Simulation summary

monoclinic cesium copper hafnium telluride (CsCuHfTe3) (space group P2_1/m, no. 11) by r²SCAN+rVV10 -> density 6.40 g/cm³, energy above competing phases -20 meV/atom, cohesive energy 4.11 eV/atom
AlSi6As (space group P3m1) by r2SCAN -> density 2.70 g/cm³, energy above competing phases 32 meV/atom, states at Fermi level 0.05 per eV per atom
monoclinic Be2Ge5N8 (space group P2_1/m, no. 11) by PBEsol -> density 5.21 g/cm³, energy above competing phases 64 meV/atom
orthorhombic intermetallic Pt5Zn4Ga (space group Cmmm, no. 65) by optB86b-vdW -> density 15.09 g/cm³, energy above competing phases 5 meV/atom, states at Fermi level 0.19 per eV per atom
cubic intermetallic NiCu3 (space group Pm-3m, no. 221) by r2SCAN -> density 9.30 g/cm³, energy above competing phases 32 meV/atom, cohesive energy 4.05 eV/atom, states at Fermi level 0.47 per eV per atom
orthorhombic MgIn2GeP4 (space group Pmn2_1, no. 31) by r2SCAN -> density 3.91 g/cm³, energy above competing phases 6 meV/atom, cohesive energy 3.38 eV/atom
triclinic TlLa2TaMo2O12 (space group P-1, no. 2) by r2SCAN -> density 6.45 g/cm³, energy above competing phases 7 meV/atom, cohesive energy 6.31 eV/atom
tetragonal tantalum vanadium oxide (TaV3O10) (space group P4/n, no. 85) by r²SCAN+rVV10 -> density 4.81 g/cm³, energy above competing phases 25 meV/atom, cohesive energy 6.33 eV/atom
monoclinic silver lead phosphide (Ag4PbP12) (space group P2_1/c, no. 14) by r2SCAN -> density 4.82 g/cm³, energy above competing phases 33 meV/atom, cohesive energy 3.27 eV/atom
orthorhombic AgCd2GaPo4 (space group Pmn2_1, no. 31) by r2SCAN -> density 7.09 g/cm³, energy above competing phases 22 meV/atom, cohesive energy 2.31 eV/atom, states at Fermi level 0.00 per eV per atom
orthorhombic intermetallic In4Bi3 (space group Cmcm, no. 63) by r²SCAN+rVV10 -> density 8.80 g/cm³, energy above competing phases 46 meV/atom, cohesive energy 2.59 eV/atom, states at Fermi level 0.46 per eV per atom
rhombohedral lead(II) zirconate (space group R3c, no. 161) by r2SCAN -> density 7.90 g/cm³, cohesive energy 6.12 eV/atom; vs expt.: PbZrO3 (Pbam): density 8.3 g/cm³
orthorhombic gadolinium titanium tantalate (space group Pna2_1, no. 33) by r²SCAN+U -> density 7.46 g/cm³, energy above competing phases -12 meV/atom
monoclinic cadmium iridium selenide (CdIr2Se4) (space group C2/m, no. 12) by r2SCAN -> density 8.86 g/cm³, energy above competing phases 121 meV/atom, cohesive energy 4.00 eV/atom
orthorhombic manganese cobalt silicide (MnCoSi4) (space group Cmce, no. 64) by r2SCAN -> density 5.04 g/cm³, energy above competing phases 19 meV/atom, cohesive energy 4.74 eV/atom
trigonal lithium titanium telluride (LiTi2Te4) (space group P-3m1, no. 164) by r²SCAN+rVV10 -> density 5.78 g/cm³, energy above competing phases 13 meV/atom, cohesive energy 3.98 eV/atom, states at Fermi level 0.54 per eV per atom
hexagonal cesium lead phosphide (CsPbP) (space group P6_3mc, no. 186) by r²SCAN+rVV10 -> density 5.87 g/cm³, energy above competing phases 55 meV/atom, cohesive energy 2.88 eV/atom
orthorhombic Ge3SiO8 (space group Immm, no. 71) by r2SCAN -> density 5.78 g/cm³, energy above competing phases 55 meV/atom, cohesive energy 5.28 eV/atom
triclinic NbWONI4 (space group P1, no. 1) by r²SCAN+D4 -> density 6.19 g/cm³, energy above competing phases 80 meV/atom
orthorhombic Zn7InCrSn3ON11 (space group Pmn2_1, no. 31) by MS2 -> density 6.23 g/cm³
Bi2OSe2 (space group P4/nmm) by r²SCAN+rVV10 -> density 8.22 g/cm³, energy above competing phases 31 meV/atom, cohesive energy 3.39 eV/atom
cubic lanthanum oxide (La4O) (space group Pm-3m, no. 221) by r²SCAN+rVV10 -> density 6.88 g/cm³, energy above competing phases 18 meV/atom, cohesive energy 5.19 eV/atom, states at Fermi level 1.07 per eV per atom
Sr3Lu4O9 (space group R32) by r2SCAN -> density 7.50 g/cm³, energy above competing phases 68 meV/atom, cohesive energy 6.50 eV/atom
hexagonal potassium mercury carbide (KHgC4) (space group P6/mmm, no. 191) by r2SCAN -> density 4.40 g/cm³, energy above competing phases -4 meV/atom, cohesive energy 5.41 eV/atom, states at Fermi level 0.24 per eV per atom